{"formula": "WNi3", "sg": "Pmmn", "xc": "r2SCAN+rVV10", "shear modulus [GPa]": 110, "Young's modulus [GPa]": 291}
{"formula": "Sc5Se7", "sg": "C2/m", "xc": "r2SCAN+rVV10", "net moment [μB per atom]": 0.0}
{"formula": "Sr4Ti3O10", "sg": "I4/mmm", "case": "strontium-site sodium", "xc": "r2SCAN, against HSE06's band edges", "defect's donor level, below the conduction-band bottom [eV]": 2.78, "defect's deepest level, from the nearer band edge [eV]": 0.58, "defect's acceptor level, above the valence-band top [eV]": 0.58}
{"formula": "Ag2CdSiTe2Se2", "sg": "C2", "xc": "r2SCAN+rVV10", "bulk modulus [GPa]": 45}